Crystal; Space group; Case; Theory; Lowest Γ-point phonon frequency excluding acoustic modes (imaginary reported as negative) [cm^-1]
Sc2TeS; R3m, rhombohedral; under biaxial strain of +1% in the (11-20) plane; GGA-PBEsol; 140.9